First-principles data

optB88-vdW predicts that Ni5Ti in F-43m has a density of states within about 0.4 eV of the Fermi level of 1.392 states/eV per atom.

r2SCAN predicts that Pb substituting for Nb in BaNb2O6 in Pbam (1 in 8) has a substitution energy of 9.34 eV.

r²SCAN+rVV10 predicts that TlHCl2 in P2_1/m has a theoretical band gap of 3.83 eV.

PET-OMat-S (machine-learned potential) predicts that a neutral missing Fe atom in Pt2FeTi in P4/mmm (32 atoms per supercell, pure elements as reference) has a formation energy of 1.28 eV.

LDA gives a neutral missing K atom (site 1 of 2) in BiYK2S4 in P2/m (supercell size: 32 atoms) a theoretical widest gap near the Fermi level of 2.008 eV and a theoretical gap between filled and empty levels of 0.000 eV.

PBEsol gives RuNb7 in I4/mmm a density of states within about 0.4 eV of the Fermi level of 0.863 states/eV per atom.

r²SCAN+rVV10 gives the (100) surface of ordered Mn2Ga0.5Al2.5 in C2/m (17.7 Å thick) a theoretical band gap of 0.00 eV.

HSE06 gives the (100) surface of In2Ni2Ca in I4/mmm (8.6 Å thick) a work function of 3.87 eV.

HSE06 gives the (001) surface of Rh2Ni3 in Immm (19.2 Å film) a net magnetic moment of 1.04 μB/atom.

r²SCAN+rVV10 predicts that an In substitutional on Ag in orthorhombic AlAgO2 (1/8 substitution) (remark: doubtful: it includes the strain energy of another functional's geometry) has a substitution energy of -0.62 eV.

r2SCAN gives a Ga substitutional on Pb in Pb2K2O3 in I2_13 (1/8 substitution) a substitution energy of -0.08 eV.

HSE06 predicts that a Mn substitutional on Fe in TiFe2O5 in C2/c (1/8 substitution) has a substitution energy of -0.16 eV.

HSEsol gives the (10-10) surface of Fe6SiGe2 in P-62m (16.7 Å thick) a work function of 4.62 eV.

PBEsol predicts that SrPtGa in P-6m2 (remark: without LO-TO splitting) has a highest zone-center phonon frequency of 208 cm-1.

HSE06+D3(BJ) predicts that PtVSe3Te in Pm (remark: doubtful: it includes the strain energy of another functional's geometry) has a formation energy of -0.60 eV/atom.

PET-OMAD-S (machine-learned potential) predicts that Ga2Sr5 in C2/c has a formation energy of -0.23 eV/atom.